Calculated properties

Nb5Te4 (I4/m) was studied in r2SCAN, from the optical spectrum, where its plasma energy of the free electrons equals 2.79 eV.

LiMgPt2Sb2 (P-4m2) was studied in r2SCAN, from the optical spectrum, where its plasma energy of the free electrons equals 6.46 eV.